Task: estimate the r²SCAN result for BiPbRbF6 (P-6).
Answer: E_form -2.69 eV per atom

Task: estimate the r²SCAN result for MgTeF6 (R-3).
Answer: E_form -2.73 eV per atom

Task: estimate the r²SCAN result for GeSi10N12 (I-43m).
Answer: E_form -1.11 eV per atom

Q: What does r²SCAN give for CeRaN2 (R-3m)?
A: The E_form is -1.08 eV per atom.

Q: What does r2SCAN+rVV10 give for ZnPbF6 (R-3)?
A: The E_form is -2.32 eV per atom.

Q: What does r²SCAN give for InCa6AsO2 (Fm-3m)?
A: The E_form is -1.78 eV per atom.

Task: estimate the r2SCAN+rVV10 result for Ir5La (P6/mmm).
Answer: E_form -0.28 eV per atom

Q: What does r²SCAN give for Pd2CuAg5 (I4mm) (no spin)?
A: The E_form is -0.04 eV per atom.

Q: What does r²SCAN give for Sn2SrS3 (I4/mmm)?
A: The E_form is -1.07 eV per atom.

Q: What does r²SCAN give for Na2Hg3S4 (Pbca)?
A: The E_form is -0.62 eV per atom.

Task: estimate the r2SCAN+rVV10 result for tetragonal BiLaOS2.
Answer: E_form -1.99 eV per atom

Q: What does r²SCAN give for Pd6YCa (P4/mmm)?
A: The E_form is -0.70 eV per atom.